Simulation summary

We ran HSE06 hybrid DFT on YScIn<sub>2</sub>N<sub>4</sub> in R-3m, rhombohedral and found that its calculated VBM–CBM gap is 3.11 eV.